Compound, Symmetry, System, Method, Result
Hf3SSe2Te3, No. 156, "-4.5% biaxial strain in the (0001) plane, other dimensions held", r2SCAN+D3(BJ), theoretical band gap E_g 0.0 eV
AlGa3Mg2O8, No. 160, "-2.25% biaxial strain in the (0001) plane, other dimensions held", DD-r2SCANH, theoretical E_g^dir 7.024 eV